DFT results

Q: What does PBE give for Cu3Pt [Pm-3m] (remark: doubtful)?
A: The mean Fermi velocity is 5.985 10⁵ m/s.

Q: What does WC give for TiS [P-6m2]?
A: The mean Fermi velocity is 2.506 10⁵ m/s.

Task: estimate the r2SCAN+D4 result for CeS [Fm-3m].
Answer: mean Fermi velocity 1.467 10⁵ m/s

Task: estimate the r2SCAN result for BaMg2Tl [Fm-3m].
Answer: mean Fermi velocity 8.183 10⁵ m/s

Task: estimate the PBEsol result for CdMnSSe [R3m] (remark: not the ground state).
Answer: mean Fermi velocity 3.233 10⁵ m/s and largest spin moment on one atom 4.160 μB

Task: estimate the PBE result for Janus PtSSe [P3m1].
Answer: mean Fermi velocity 4.033 10⁵ m/s

Q: What does LDA give for PtCoO2 [R-3m]?
A: The mean Fermi velocity is 5.420 10⁵ m/s.

Q: What does PBE give for 1T-PdTe2 (remark: doubtful)?
A: The mean Fermi velocity is 6.310 10⁵ m/s.